Calculated properties

[DFT (r2SCAN)] WC (space group P-6m2), Be migration by the vacancy mechanism, on C's site, paired with a vacancy of C: QTAIM (Bader) net atomic charge of Be at the saddle point = 1.32 e, m_Be at the TS = 0 Bohr magnetons, relaxation volume at the saddle point = 4.7 Å³, nearest beryllium-tungsten distance at the transition state = 2.20 Å, nearest beryllium-carbon distance at the transition state = 2.86 Å